Simulation summary

crystal	symmetry	system	method	result
nisbite (NiSb2)	-	(101) slab, outermost layer Sb, subsurface Ni	r2SCAN	outward shift δz of outer Sb atoms with respect to mid-slab -0.17 Å
Y2Ti2Ge2N	I4/mmm	(001) slab, outermost layer Y, subsurface Ge	r2SCAN	outward shift δz of outer Y atoms with respect to mid-slab -0.10 Å